{"formula": "ordered Ga0.25Al0.75P0.75As0.25", "sg": "Amm2, No. 38", "case": "Ga_{As}^{×} center, 32-atom host supercell, chemical potentials taken from the elemental phases", "xc": "HSE06 hybrid DFT", "remark": "doubtful: it includes the strain energy of another functional's geometry", "formation energy E_f [eV]": 3.3}